First-principles data

compound & symmetry & case & method & remark & result \\
\hline
reduced-density amorphous InGaZnO4 (ρ = 5.53 g cm⁻³) & - & O atom (bonded to 2 In and 1 Ga at 1.84 to 2.15 Å), melt-quench model no. 2, without defects & r2SCAN with semicore states & such values missed their lab check; a learned potential made the glass & NQCC C_Q for ¹⁷O 5.20 MHz \\
alpha-quartz SiO2 & P3221 & C on Si's site, net spin 1 μB at charge +1 and 0 μB at charge 0 & HISS & one vibration describes it poorly; from an extrapolated curve; such values missed their lab check & electron–phonon coupling strength (Huang–Rhys factor) in charge state +1, from the geometry of charge state 0 87 \\